Calculated properties

| Formula | Space group | System | Theory | Remark | Rigid ΔW_sep per H atom (doped minus pure crystal) [eV] | Maximum traction under rigid separation (estimated at the r2SCAN peak-traction opening) [GPa] | Relative change in maximum cleavage stress with respect to the pristine crystal, estimated at the separation where the r²SCAN traction peaks [%] |
|---|---|---|---|---|---|---|---|
| Ir | Fm3̄m | decohesion at a (100) layer of interstitial hydrogen atoms, H areal density 27.08 nm⁻², i.e. 2 per 2D primitive cell, uncharged cell, interlayer spacing 1.92 Å at the cut | RPBE on rescaled r2SCAN geometries | not checked against measurements; the guests by themselves already part the crystal | -1.35 | -1.00 | -102.4 |